DFT results

MgMnGe(1 0 0) slab [P4/nmm], 3.8 Å film by r2SCAN+rVV10 => magnetic moment per atom 1.20 μB per atom
TaGaOBr3Cl [P1] by rev-vdW-DF2 => computed bandgap 1.37 eV